At the r²SCAN level, an O atom (neighbours Ga at 1.80 Å (which has 4 O), Zn at 1.93 Å (4 O), In at 2.15 Å (4 O); 3.04 Å from the defect) at an O vacancy (charge +1; the missing O was bonded to 2 In, 1 Ga and 1 Zn; nearest metals In at 2.0 Å, Zn at 2.2 Å, Ga at 2.3 Å, In at 2.8 Å and Zn at 3.2 Å) in amorphous InGaZnO₄ (a-InGaZnO₄) (remark: not checked against measurements; a learned potential made the glass; it may ionize in a larger cell; this form is never the stable one in HSE06) shows a one-third of the trace of the ¹⁷O hyperfine tensor of -72.4 MHz, a smallest-magnitude principal value of the ¹⁷O hyperfine tensor of -62.5 MHz, a principal ¹⁷O HFCC (middle in magnitude) of -62.8 MHz and a ¹⁷O HFC tensor principal value of greatest magnitude of -91.9 MHz.